DFT results

Task: estimate the r2SCAN result for orthorhombic Zr2ZnSi (Amm2, orthorhombic).
Answer: average Bader volume per Zr atom 16.0 Å3, average Bader volume per Zn atom 19.2 Å3 and average Bader volume per Si atom 22.4 Å3

Q: What does r2SCAN+U+rVV10 give for monoclinic LiMoBr6 (C2/m, monoclinic)?
A: The magnetic moment on the molybdenum atom is 1.14 Bohr magnetons.

Task: estimate the r2SCAN+rVV10 shifted to the HSE06 gap result for orthorhombic silicon ditelluride (Ibam, orthorhombic).
Answer: long-wavelength refractive index 2.80, electronic dielectric constant 7.83, optical constant n at 589 nm 3.27, Δn (long-wavelength limit) 0.435, birefringence value (Δn) at λ = 589 nm 0.638 and photon energy at which the direct absorption coefficient reaches 1 μm⁻¹ 1.81 eV

Task: estimate the r2SCAN result for rhombohedral Zr3NbAl8 (R3m, rhombohedral).
Answer: Zr 4d electron count per atom (filled states) 3.2, occupied Zr 4d band centre relative to EF -1.99 eV, Nb 4d electron count per atom (filled states) 4.4, occupied Nb 4d band centre relative to EF -1.97 eV, Al 3p electron count per atom (filled states) 2.3 and occupied Al 3p band centre relative to EF -4.07 eV

Task: estimate the r2SCAN result for Sc4Pd2Pt3 (C2/m).
Answer: R(450 nm) 37 %, R(550 nm) 42 %, R(633 nm) 47 % and R(650 nm) 49 %

Q: What does r2SCAN+U give for Sr2CrOsO6 (R-3)?
A: The in-plane electron effective mass m*ab is 2.2 m_0 and the me*[001] is 2.1 m_0.

Q: What does r2SCAN give for tetragonal ordered CoIn0.5Ga0.5 (P4/mmm, tetragonal)?
A: The Vzz(Co) is -1.87 ×10²¹ V/m², the electric field gradient asymmetry η at the cobalt nucleus is 0.87, the Co quadrupolar coupling constant CQ (absolute value) is 19.0 MHz, the max. NQR freq. (Co) is 3.74 MHz, the Vzz(In) is -0.64 ×10²¹ V/m² and the electric field gradient asymmetry η at the indium nucleus is 0.47.

Q: What does r2SCAN give for orthorhombic DyRuSi (Pnma, orthorhombic)?
A: The ρλ figure of merit along the worst transport axis is 29.1 ×10⁻¹⁶ Ω m².

Q: What does r2SCAN give for orthorhombic Ba2In3Sn (Pmm2, orthorhombic)?
A: The plasma energy ħω_p is 2.50 eV, the rms Fermi velocity ⟨v_F²⟩^(1/2) is 4.69 ×10⁵ m/s, the λ × ρ0 is 38.2 ×10⁻¹⁶ Ω m², the minimum unscreened plasma frequency is 2.37 eV, the largest principal value of ωp is 2.56 eV and the product of resistivity and electron mean free path along the most favourable axis is 34.9 ×10⁻¹⁶ Ω m².

Task: estimate the r2SCAN result for orthorhombic La4AgN (Pmmn, orthorhombic) (remark: elastically unstable).
Answer: second-order elastic constant C44 -8.9 GPa, second-order elastic constant C55 14.9 GPa and second-order elastic constant C66 20.8 GPa

Q: What does r2SCAN+rVV10 give for cubic Rb4Pa3NpS12 (Im-3m, cubic)?
A: The μ_0M_s is 0.020 T.

Task: estimate the r2SCAN+rVV10 result for La5ZnTe4 (I4/m).
Answer: La–Zn nearest-neighbor distance 3.11 angstrom and La–Te nearest-neighbor distance 3.22 angstrom

Task: estimate the r2SCAN result for Ca3Ag (Cmcm).
Answer: mean Bader charge on calcium atoms 1.01 e and mean Bader charge on silver atoms -3.04 e

Task: estimate the r2SCAN+rVV10 result for monoclinic GeVTe6 (C2/m, monoclinic).
Answer: mean Bader charge on germanium atoms 0.26 e, mean Bader charge on vanadium atoms 1.15 e and mean Bader charge on tellurium atoms -0.23 e

Task: estimate the r2SCAN result for monoclinic Sr3Zn4Ga2 (C2/m, monoclinic).
Answer: mean Bader charge on strontium atoms 1.28 e, mean Bader charge on zinc atoms -0.57 e and mean Bader charge on gallium atoms -0.78 e

Task: estimate the r2SCAN result for monoclinic Zr2Ni7 (C2/m, monoclinic).
Answer: second-order elastic constant C11 327 GPa, second-order elastic constant C12 153 GPa, second-order elastic constant C13 117 GPa, second-order elastic constant C22 318 GPa, second-order elastic constant C23 124 GPa and second-order elastic constant C33 344 GPa

Task: estimate the HSE06 result for trigonal BaTi(PO4)2 (P-3m1, trigonal).
Answer: calculated Eg 4.06 eV
As measured, BaTi(PO4)2 (phase not stated) has a band gap of 3.8 eV (298 K).

Q: What does r2SCAN+rVV10 give for monoclinic C12H12Br2CdN2 (C2/c, monoclinic)?
A: The H–C nearest-neighbor distance is 1.08 angstrom, the N–C nearest-neighbor distance is 1.33 angstrom, the NN C–C separation is 1.38 angstrom, the N–Cd nearest-neighbor distance is 2.35 angstrom and the Cd–Br nearest-neighbor distance is 2.71 angstrom.

Task: estimate the r2SCAN+rVV10 result for orthorhombic Rb2PtSe2 (Immm, orthorhombic).
Answer: pressure coefficient of the band gap dE_g/dP 9.5 meV/GPa, calculated band-gap deformation potential dE_g/d ln V -0.31 eV, calculated direct band gap deformation potential ∂Eg,dir/∂ln V -1.35 eV and hydrostatic bulk modulus 33.1 GPa

Q: What does r2SCAN give for cubic ZrCo4Rh (F-43m, cubic)?
A: The incompressibility is 203 GPa.

Task: estimate the r2SCAN result for cubic HfGa12 (Im-3, cubic).
Answer: electronic density of states at the Fermi level N(EF) 0.50 per eV per atom

Task: estimate the r2SCAN result for tetragonal SrPd4Si2 (P42/mnm, tetragonal).
Answer: atomic volume 17.0 Å^3/atom

Q: What does HSE06 give for monoclinic LiH2As3O9 (P21/c, monoclinic)?
A: The calculated smallest direct gap is 5.23 eV and the calculated band gap with SOC is 5.23 eV.

Task: estimate the r2SCAN+rVV10 result for monoclinic Ba6As2NS (P21/c, monoclinic).
Answer: average Bader volume per Ba atom 31.8 Å3, average Bader volume per As atom 47.9 Å3, average Bader volume per N atom 20.8 Å3 and average Bader volume per S atom 34.5 Å3